| compound | system | theory | remark | height of N relative to the top atomic plane of the clean surface [Å] | distance from the nitrogen atom to its nearest silicon neighbor [Å] | distance from the nitrogen atom to its nearest rhodium neighbor [Å] | minimum separation between this N and the remaining N adatoms [Å] | Bader charge on N [e] |
|---|---|---|---|---|---|---|---|---|
| transition state for diffusion of N into the Si-terminated MnP-type RhSi(011) surface | axes b < a < c, the most weakly bound atom of an adsorbed layer of 5.1 N atoms/nm² (4 per cell), with the others left on the surface, between its most stable site on the surface and that up to 2.15 Å deep | rev-vdW-DF2 | the saddle leads to a state with another adatom moved | -0.92 | 1.81 | 1.98 | 2.90 | -1.22 |